An O atom (bonded to 3 Ga and 1 Zn at 1.87 to 2.28 Å) in amorphous In-Ga-Zn-O (In:Ga:Zn = 1:2:1) (quenched sample no. 7, free of defects) was studied in HSE06 on r2SCAN geometries (remark: such values missed their lab check; a learned potential made the glass), where its quadrupole coupling C_Q of ¹⁷O equals 3.22 MHz.

Within rev-vdW-DF2 + harmonic transition-state theory, F diffusion into the Al-terminated NiAl(100) surface (fluorine at 1.5 atoms per nm², moving from its lowest energy minimum at depths up to 2.15 Å to its lowest at depths of 2.15 to 4.3 Å) (remark: not checked against measurements) is found to have a log10 of the rate constant in s⁻¹ (200 °C) of 1.7, a log10 of the rate constant in s⁻¹ (300 °C) of 3.6 and a log10 of the rate constant in s⁻¹ (400 °C) of 4.9.

Within r2SCAN molecular dynamics, the recoil ejection of Hf from the surface of F-modified hydroxylated m-HfO₂(1̄11) (2.3 terminal + 2.3 bridging OH/nm², 3.1 OH/nm² replaced by F) (surface-normal outward recoil, Er = 24.01 eV, Hf with 6 Hf-O / 1 Hf-F bonds to the surface, 2.01 Å below the topmost atom, lateral cell 1.31 nm², 0 K, one trajectory) is found to have an angle of its flight from the normal (as the HfFO(OH) comes clear) of 37 degrees, a kinetic energy of its lateral motion (as the HfFO(OH) comes clear) of 0.98 eV, a kinetic energy of its rotation and vibration (as the HfFO(OH) comes clear) of 2.22 eV, a kinetic energy of the slab (as the HfFO(OH) comes clear) of 3.95 eV and a largest displacement in the slab (as the HfFO(OH) comes clear) of 0.67 Å.

Within detailed balance with unit sticking on RPBE//rev-vdW-DF2, AlH(N(CH₃)₂)2* on Al-terminated Ni₂Al₃(101̄1) (remark: the same calculation in rev-vdW-DF2 missed its lab check on binding energies) is found to have a log10 of the desorption rate constant in s⁻¹ (200 °C) of 1.1, a log10 of the desorption rate constant in s⁻¹ (300 °C) of 4.4 and a log10 of the desorption rate constant in s⁻¹ (400 °C) of 6.6.

SiHF* → SiF* + H* on Pt(111) was studied in rev-vdW-DF2 (remark: this method missed its lab check; the saddle is mainly another motion than the bond's breaking), where its activation barrier from the adsorbed reactant equals 0.06 eV.

H₂O₂* → 2 OH* on Cl-precovered Mo(110) (8.9 Cl/nm²) (lateral cell area: 1.12 nm²) was studied in harmonic transition-state theory on r2SCAN+rVV10//rev-vdW-DF2 (remark: the same calculation in rev-vdW-DF2 missed its lab check on clean surfaces' barriers; the barrier may be too high, as the path starts above the reactants' lowest state; the layer rearranges into a higher form than its reference, and a lower one may exist; the saddle is mainly another motion than the bond's breaking), where its log10 of the reaction probability per collision from the gas (300 °C, if the layer doesn't block it) equals -8.9.

Within GGA-PBEsol, the band of the antisymmetric Si-O stretch of O bonded to two Si (one mode per cell) at the reacting site before the step O-SiMe3* + AlMe2(OiPr) → O-AlMe(OiPr)* + SiMe4 (earlier: SiMe3(NMe2) binds at O-H and loses NMe2 as HNMe2) on OH-terminated α-cristobalite SiO₂(101) with 4.9 single Si-OH groups per nm² (A_cell = 1.6 nm²) (remark: not checked against measurements; rough, from few k-points) is found to have an infrared intensity (per cell, summed over both in-plane directions) of 12 km/mol.

Aluminum substituting for silicon complexed with carbon substituting for silicon in β-trisilicon tetranitride [P6₃/m] (spin magnetic moments of 0 and 1 μB in charge states -1 and -2, respectively) was studied in r2SCAN meta-GGA (remark: the pair isn't bound at some charges; such energies were too low in their lab check), where its vertical photoionization energy (electron release from charge -2) equals 2.30 eV and its vertical emission energy if radiative (hole capture at charge -2) equals 2.69 eV.